formula; symmetry; theory; maximum local moment m_max [μB]; magnetization [T]; magnitude of the spin polarisation P at the Fermi energy [%]; energetic preference for ferromagnetism over the lowest-lying alternative ordering [meV per magnetic atom]
Y₂Co₃Ni; No. 166; DFT (r2SCAN); 1.57; 0.39; 26; 5